Computed values

formula, case, method, remark, ECN(H), mean bond length of hydrogen atoms [angstrom]
tetragonal (P42/nmc) HfO2 with Al on 3.12% of the cation sites and H on 1.56% of the anion sites, "stress-free, one quasi-random Hf31AlO63H cell", r2SCAN+rVV10, "the tetragonal cell is distorted, and is tetragonal only on average", 2.1, 2.064